Li2UI6 (P-31c) was studied in r2SCAN+rVV10 shifted to the HSE06 gap, where its computed absorption onset energy minus bandgap equals 0.02 eV, its optical absorption edge at 10 μm⁻¹ (direct transitions only) equals 3.47 eV, its α_dir(589 nm) equals 0.00 per μm and its η_max of an ideal 0.5 μm thick solar cell (direct transitions only) equals 4.2 %.
Tl2RhF6 (thallium rhodium fluoride) (P-3m1) was studied in r2SCAN shifted to the HSE06 gap, where its computed absorption onset energy minus bandgap equals 0.07 eV, its optical absorption edge at 10 μm⁻¹ (direct transitions only) equals 2.91 eV, its α_dir(589 nm) equals 3.7 per μm and its η_max of an ideal 0.5 μm thick solar cell (direct transitions only) equals 17.2 %.
BaPb2S3 (barium lead sulfide) (Immm) was studied in r2SCAN+rVV10 shifted to the HSE06 gap, where its computed absorption onset energy minus bandgap equals 0.11 eV, its optical absorption edge at 10 μm⁻¹ (direct transitions only) equals 2.40 eV, its α_dir(589 nm) equals 0.00 per μm and its η_max of an ideal 0.5 μm thick solar cell (direct transitions only) equals 16.2 %.
CsKVS3 (C2/m) was studied in r2SCAN+rVV10 shifted to the HSE06 gap, where its computed absorption onset energy minus bandgap equals 0.15 eV, its optical absorption edge at 10 μm⁻¹ (direct transitions only) equals 3.57 eV, its α_dir(589 nm) equals 0.00 per μm and its η_max of an ideal 0.5 μm thick solar cell (direct transitions only) equals 14.3 %.
Tl3PaTe4 (thallium protactinium telluride) (Cmmm) was studied in r2SCAN+rVV10 shifted to the HSE06 gap, where its computed absorption onset energy minus bandgap equals 0.56 eV, its optical absorption edge at 10 μm⁻¹ (direct transitions only) equals 1.95 eV, its α_dir(589 nm) equals 16 per μm and its η_max of an ideal 0.5 μm thick solar cell (direct transitions only) equals 12.8 %.
La9Ni5O19 (lanthanum nickel oxide) (Fmm2) was studied in r2SCAN+U shifted to the HSE06 gap, where its computed absorption onset energy minus bandgap equals 0.33 eV, its optical absorption edge at 10 μm⁻¹ (direct transitions only) equals 1.73 eV, its α_dir(589 nm) equals 11 per μm and its η_max of an ideal 0.5 μm thick solar cell (direct transitions only) equals 21.4 %.
Within r2SCAN shifted to the HSE06 gap, K2CeNpN4 (P2/m) is found to have a computed absorption onset energy minus bandgap of 0.25 eV, an optical absorption edge at 10 μm⁻¹ (direct transitions only) of 3.08 eV, an α_dir(589 nm) of 0.00 per μm and a η_max of an ideal 0.5 μm thick solar cell (direct transitions only) of 11.0 %.
TlIn2GaSe4 (thallium indium gallium selenide) (I222) was studied in r2SCAN shifted to the HSE06 gap with spin–orbit coupling, where its computed absorption onset energy minus bandgap equals 1.24 eV, its optical absorption edge at 10 μm⁻¹ (direct transitions only) equals 2.35 eV, its α_dir(589 nm) equals 5.9 per μm and its η_max of an ideal 0.5 μm thick solar cell (direct transitions only) equals 6.6 %.